First-principles data

r²SCAN+rVV10 predicts that Ni<sub>Ir</sub> (next to 6 Ir, 4 Mg and 4 Zr) in MgZr<sub>2</sub>Ir<sub>3</sub> (P4/mmm) (1 in 12) has a substitution energy of 1.08 eV.
r²SCAN+D3(BJ)+SOC predicts that SiSn (Fmmm) has a density of states within about 0.4 eV of the Fermi level of 0.093 states/eV per atom.